Calculated properties

r2SCAN+rVV10 run on wurtzite Al0.67Sc0.33N(0001) thin-film capacitor with its top and bottom Mo(110) electrodes shorted together, 8 cation planes thick, ordered alloy with zigzag chains of the rarer cation, bcc Mo strained to fit the film, abrupt single-domain model, with 1/3 H added for each outermost cation at its top interface, polarized toward the top interface, at the interface that the polarization points toward (remark: not checked against measurements) finished: d(outermost film cations–first electrode plane) = 2.68 Å, Δz_buckling (first electrode layer) = 0.29 Å, net Bader charge on the half of the electrode adjacent to the interface = -1.30 e/nm², mean H Bader charge (outermost H sites of the film) = -0.53 e, mean N Bader charge (outermost N sites of the film) = -2.21 e, maximum H–cation rumpling at the film's termination (positive for H outward) = 1.72 Å